First-principles data

When Cs2MnBr4 (Pnma) is calculated with r2SCAN+U+rVV10, the magnetic moment is 0.00 μ_B/atom.
When SrCuAl3 (I4mm) is calculated with r2SCAN meta-GGA, the unscreened Drude plasma frequency ħω_p is 5.65 eV, the lowest principal unscreened plasma frequency is 5.57 eV, the lowest-energy plasmon is 12.72 eV, the −ε1/ε2 at 633 nm is 0.09, the solar-weighted absorptance of an optically thick sample is 38 % and the daylight transmission at 10 nm thickness is 25 %.
When MgMn5Ti(PO4)6 (P1) is calculated with r2SCAN+U, the principal component of the electric field gradient at the magnesium site is 0.58 ×10²¹ V/m², the Mg quadrupolar asymmetry parameter ηQ is 0.99, the Mg quadrupolar coupling magnitude is 2.80 MHz, the Mg NQR frequency ν_NQR (highest line) is 0.741 MHz, the principal component of the electric field gradient at the titanium site is -1.27 ×10²¹ V/m² and the Ti quadrupolar asymmetry parameter ηQ is 0.30.
When Ca2Eu2Bi2O (I4/mmm) is calculated with r2SCAN+rVV10, the V/N is 28.0 A^3/atom.